Crystal	Symmetry	System	experiment	Theory	Remark	Result
rutile magnesium fluoride(001)	P4_2/mnm, tetragonal	thickness t = 6.0 Å	bulk MgF2 (P42/mnm): optical gap = 11.8 eV (single crystal, approximate one-photon absorption edge)	LDA	-	calculated Eg 6.24 eV
tantalum titanium silicide TaTi3Si4	Pmmm, orthorhombic	W-for-Ta substitution (W_Ta), sublattice concentration 1/4	-	PET-OMat-S (machine-learned potential)	-	energy of substitution 0.69 eV
CaB2H8	P42/m	Zn substituting for B, 12.5% Zn	-	PBEsol	-	⟨dNN⟩ (dopant site, 4-fold coordination) 1.592 angstrom; relative change in volume per atom 6.008 %
intermetallic Mn2PdNi(110)	P4/mmm, tetragonal	thickness t = 8.1 Å	-	vdW-DF-C09	-	D(E) averaged from about 0.2 eV below to about 0.2 eV above EF 0.552 states/eV per atom; spin polarisation of the electronic states near the Fermi level -22.17 %; largest local spin magnetic moment μ_spin 3.923 Bohr magnetons
Pt2CuAl2	P3m1	Ru substituting for Pt (next to 5 Al, 3 Cu and 3 Pt), 1 in 12	-	PBE	doubtful: it includes the strain energy of another functional's geometry	energy of substitution 1.42 eV
C1 N2 Ti2 V1(10-10)	P-3m1, trigonal	thickness t = 10.4 Å	-	LDA	doubtful	D(E) averaged from about 0.2 eV below to about 0.2 eV above EF 0.502 states/eV per atom
cristobalite-type boron phosphate	I-4, tetragonal	Si-for-B substitution (Si_B), sublattice concentration 1/5	-	PBE0	-	calculated width of the largest electronic gap close to EF 6.504 eV; calculated E_LUMO − E_HOMO 1.924 eV; total spin magnetic moment of the cell 1 Bohr magnetons; largest local spin magnetic moment μ_spin 0.268 Bohr magnetons
intermetallic Fe6PtNi	P4/mmm, tetragonal	neutral Ni on the Pt site (Ni_Pt), 32-atom host supercell, chemical potentials taken from the elemental phases	-	SevenNet-l3i5 (machine-learned potential)	doubtful: it relaxed to a cell whose proportions differ from the given one's by over 8%	E_f 0.72 eV